First-principles data

α-quartz SiO2(10-10) with 7.6 vicinal silanols per nm², etch step (*O)SiF3 + HF(g) + NH3(g) → *OH + NH3(g) + SiF4(g) (HF breaking the last Si-O back bond, with NH3 as the proton's relay; once the site has reacted with 2 HF), A_cell = 1.31 nm²
functional: HSE06-D3(BJ)//r2SCAN+rVV10
remark: r2SCAN+rVV10 missed its lab check on barriers; a higher saddle may lie on the way; a proton is already shared or passed in the adsorbed state
ΔE‡ relative to the adsorbed reactants: 1.54 eV